Computed values

Nb₃AgHg (Fmm2) | PET-MAD-S 1.6 (machine-learned potential) | Debye temperature ΘD from the average sound velocity 245.1 K
FrRbK2Br2Cl2 (P2/m) | r2SCAN | Debye temperature ΘD from the average sound velocity 147.8 K
Al₃Ga₃As₂Sb₄ (C222) | SevenNet-l3i5 (machine-learned potential) | Debye temperature ΘD from the average sound velocity 196.0 K
TaPd₂ (Fmmm) | r2SCAN | Debye temperature ΘD from the average sound velocity 282.7 K
ordered Sn₀.₄Ge₀.₂Si₀.₄ (C2/m) | MACE-MPA-0 (machine-learned potential) | Debye temperature ΘD from the average sound velocity 247.6 K
BeZnSiGeAs4 (I-4) | PET-MAD-S 1.6 (machine-learned potential) | Debye temperature ΘD from the average sound velocity 382.7 K
ordered Ba₀.₅Ca₀.₅Y₂O₄ (F4̄3m) | WC | Debye temperature ΘD from the average sound velocity 384.9 K
ordered Hf₀.₂₅Ti₁.₇₅N (Imm2) | PBEsol | Debye temperature ΘD from the average sound velocity 622.9 K
Mg2Cd3Se2Te3 (I-4m2) | PBEsol | Debye temperature ΘD from the average sound velocity 174.6 K
TaNbO₅ (Cm) | r2SCAN (remark: doubtful: it relaxed to a cell whose proportions differ from the given one's by over 8%) | Debye temperature ΘD from the average sound velocity 289.6 K
Ba₃In₂Ge₄ (C2/m) | PBEsol | Debye temperature ΘD from the average sound velocity 225.4 K
NaAgGa2Te4 (I-4) | MACE-MPA-0 (machine-learned potential) | Debye temperature ΘD from the average sound velocity 143.4 K
AgSi₂As₃ (Cc) | PBEsol | Debye temperature ΘD from the average sound velocity 301.8 K
LaYSc2Zn2In2 (P-4m2) | PET-OMat-S (machine-learned potential) | Debye temperature ΘD from the average sound velocity 239.9 K
SrAu₂SnS₄ (I222) | PBEsol | Debye temperature ΘD from the average sound velocity 116.0 K
Ag₃SeF₂ (Immm) | PBEsol | Debye temperature ΘD from the average sound velocity 120.7 K